BaMgN<sub>12</sub> (#22) was studied in r2SCAN+D4+SOC, where its volume equals 13.9 Å³/atom.

Within HSE06, In6Al2P5As3 (Cm) is found to have a volume of 25.2 Å³/atom.

W<sub>2</sub>Ti<sub>2</sub>Ge<sub>3</sub>Si<sub>5</sub> (#99) was studied in HSE06, where its volume equals 14.2 Å³/atom.

Within r2SCAN, Sr<sub>2</sub>AuP (#225) is found to have a volume of 26.6 Å³/atom.

WSnS<sub>2</sub>Te<sub>2</sub> (#5) was studied in HSE06, where its volume equals 41.2 Å³/atom.

Within GFN1-xTB (tight binding), In<sub>5</sub>P<sub>2</sub>As<sub>3</sub> (#119) is found to have a volume of 27.4 Å³/atom.

Within HSE06, MgAl<sub>2</sub>Se<sub>4</sub> (#121) (-1.5% (001) biaxial strain) is found to have a volume of 24.9 Å³/atom.

Within r2SCAN, Al<sub>2</sub>Zr<sub>2</sub>O<sub>7</sub> (#227) is found to have a volume of 11.0 Å³/atom.